DFT results

1. [Au(NH2OH)(OH)](aq), linear, singlet, ligand bound by 1 amine N, protonated at O on N; ligand, in any protonation state: hydroxylamine: ωB97M-V/SMD//B3LYP-D4 with no outer waters Au–N(amino) WBI 0.39, Au–hydroxido Wiberg BO 0.44